Calculated properties

## methylated amorphous SiO₂ with 2.8 Si-CH₃/nm² and 1.4 OH/nm² (model of SiOCH), reaction O-H* + Ir(acac)3 → O-Ir(acac)2* + Hacac (Ir(acac)3 = tris(acetylacetonato)iridium) at a full inhibitor layer of (dimethylamino)trimethylsilane (bound by SiMe3(NMe2) + H* → SiC3H9* + C2H7N; 0.7 per nm²), 1.45 nm² periodic slab, gas held at 10 Pa
transition-state theory on ωB97M-V//r2SCAN+rVV10 results
remark: not checked against measurements; crowded by its periodic images; one patch of a glass that a learned potential made; the slab may have a lower form; with estimated vibrations
Arrhenius activation energy of the reaction from the adsorbed state (250 °C): 2.45 eV
log10 of the rate constant of the reaction from the adsorbed state in s⁻¹ (250 °C): -13.1
log10 of the forward rate per site in s⁻¹, ignoring the reverse reaction (250 °C): -17.9

## bare Ru(0001), reaction [C2H3O2]* + AlMe2(OiPr) → Me* + [C2H3O2]AlMe(OiPr)* (AlMe2(OiPr) = isopropoxodimethylaluminium) at a full inhibitor layer of acetic acid (bound by AcOH → C2H3O2* + ½ H2; 7.6 per nm²), 1.57 nm² cell, gas at 10 Pa
transition-state theory on r2SCAN+rVV10 results
remark: not checked against measurements; with estimated vibrations
Arrhenius activation energy of the reaction from the adsorbed state (250 °C): 1.73 eV
log10 of the prefactor of the reaction from the adsorbed state in s⁻¹ (250 °C): 13.1
log10 of the rate constant of the reaction from the adsorbed state in s⁻¹ (250 °C): -3.6
log10 of the reverse rate constant in s⁻¹ (250 °C): -1.2
log10 of the forward rate per site in s⁻¹, ignoring the reverse reaction (250 °C): -8.4

## amorphous HfO2 with 6.7 OH per nm², reaction Hf(NMe2)4 → HfC8H24N4(H)* (in which the surface's O-H bond parts, with what it took from the surface in brackets; Hf(NMe2)4 = tetrakis(dimethylamido)hafnium) at a full inhibitor layer of trimethoxy(phenyl)silane (bound by SiPh(OMe)3 + H* → SiC8H11O2* + CH4O; 2.5 per nm²), 1.19 nm² cell, gas at 10 Pa
transition-state theory on rev-vdW-DF2//r2SCAN+rVV10 results
remark: not checked against measurements; a surface atom is drawn up, over an unknown barrier; an unconfirmed saddle; one patch of a glass that a learned potential made; with estimated vibrations
Arrhenius activation energy of the reaction from the adsorbed state (250 °C): 1.63 eV
log10 of the rate constant of the reaction from the adsorbed state in s⁻¹ (250 °C): -5.8
log10 of the forward rate per site in s⁻¹, ignoring the reverse reaction (250 °C): -17.4

## amorphous Al₂O₃ surface bearing 7.2 OH groups per nm², reaction O-H* + Ru(EtCp)2 → O-Ru(EtCp)* + EtCpH (Ru(EtCp)2 = bis(ethylcyclopentadienyl)ruthenium) at a full inhibitor layer of bis(dimethylamino)dimethylsilane (bound by SiMe2(NMe2)2 + H* → SiC4H12N* + C2H7N; 1.8 per nm²), 1.11 nm² periodic slab, gas held at 10 Pa
transition-state theory on r2SCAN+rVV10 results
remark: not checked against measurements; one patch of a glass that a learned potential made; the slab has a lower form; with estimated vibrations
Arrhenius activation energy of the reaction from the adsorbed state (250 °C): 3.39 eV
log10 of the prefactor of the reaction from the adsorbed state in s⁻¹ (250 °C): 11.9
log10 of the rate constant of the reaction from the adsorbed state in s⁻¹ (250 °C): -20.8
log10 of the reverse rate constant in s⁻¹ (250 °C): 10.2
log10 of the reaction probability per collision (250 °C): -33.3

## bare W(110), reaction HfCp(NMe2)3 → C11H22HfN3* + H* (by C-H scission; HfCp(NMe2)3 = (cyclopentadienyl)tris(dimethylamido)hafnium) at a full inhibitor layer of isopropanol (bound by iPrOH → C3H7O* + ½ H2; 4.0 per nm²), less one molecule per cell,, 1.48 nm² cell, gas at 10 Pa
transition-state theory on optB88-vdW//r2SCAN+rVV10 results
remark: not checked against measurements; an unconfirmed saddle; with estimated vibrations
Arrhenius activation energy of the reaction from the adsorbed state (250 °C): 0.98 eV
log10 of the rate constant of the reaction from the adsorbed state in s⁻¹ (250 °C): -1.2
log10 of the reaction probability per collision (250 °C): -12.5

## bare molybdenum(110), reaction MoCl5 → MoCl4* + Cl* at a full inhibitor layer of trimethylamine (bound by NMe3 → C3H8N* + ½ H2; 3.3 per nm²), 1.54 nm² periodic slab, gas held at 10 Pa
transition-state theory on r2SCAN+rVV10 results
remark: not checked against measurements; the inhibitors move aside, over an unknown barrier; with estimated vibrations
Arrhenius activation energy of the reaction from the adsorbed state (400 °C): 0.09 eV
log10 of the prefactor of the reaction from the adsorbed state in s⁻¹ (400 °C): 13.2
log10 of the rate constant of the reaction from the adsorbed state in s⁻¹ (400 °C): 12.5
log10 of the reverse rate constant in s⁻¹ (400 °C): 11.1
log10 of the forward rate per site in s⁻¹, ignoring the reverse reaction (400 °C): 4.1

## TiN(111) ending in a complete oxygen layer at the would-be nitrogen sites, with every third O atom bonded to H, reaction O-H* + MoCl5 → O-MoCl4* + HCl, 0.93 nm² periodic slab, gas held at 10 Pa
transition-state theory on r2SCAN+rVV10 results
remark: this method missed its lab check on sticking probabilities; includes a rearrangement of the surface; the saddle may be that of another motion
Arrhenius activation energy of the reaction from the adsorbed state (250 °C): 0.95 eV
log10 of the prefactor of the reaction from the adsorbed state in s⁻¹ (250 °C): 14.1
log10 of the rate constant of the reaction from the adsorbed state in s⁻¹ (250 °C): 4.9

## NH₂/NH-terminated amorphous Si₃N₄ (4.3 NH₂/nm², 4.3 NH/nm²), reaction iPrOH → OiPr* + H* (by O-H scission, opening one of the surface's Si-N bonds; iPrOH = isopropanol), 1.16 nm² periodic slab, gas held at 10 Pa
transition-state theory on rev-vdW-DF2//r2SCAN+rVV10 results
remark: this method missed its lab check on sticking probabilities; its edge-sharing tetrahedra may be unusually reactive; one patch of a glass that a learned potential made; the slab has a lower form
Arrhenius activation energy of the reaction from the adsorbed state (250 °C): 1.23 eV
log10 of the rate constant of the reaction from the adsorbed state in s⁻¹ (250 °C): -0.2
log10 of the reverse rate constant in s⁻¹ (250 °C): -1.2
log10 of the forward rate per site in s⁻¹, ignoring the reverse reaction (250 °C): -5.4

## bare Cu(111), reaction PhCOOH → C7H5O2* + H* (by O-H scission; PhCOOH = benzoic acid), 0.88 nm² cell, gas at 10 Pa
transition-state theory on rev-vdW-DF2//r2SCAN+rVV10 results
remark: this method missed its lab check on sticking probabilities
Arrhenius activation energy of the reaction from the adsorbed state (250 °C): 0.60 eV
log10 of the rate constant of the reaction from the adsorbed state in s⁻¹ (250 °C): 6.8
log10 of the reverse rate constant in s⁻¹ (250 °C): 5.0
log10 of the reaction probability per collision (250 °C): -4.6